Computed values

CH3C(CH)C(CH3)CHO(ads) on Ru(10-15); rev-vdW-DF2; nearest surface Ru distance from adsorbate C 2.04 Å; nearest surface Ru distance from adsorbate H 2.00 Å; nearest surface Ru distance from adsorbate O 2.10 Å; intra-adsorbate C–H bond length 1.16 Å; maximum C-C bond length within the adsorbate 1.51 Å; intra-adsorbate C–O bond length 1.37 Å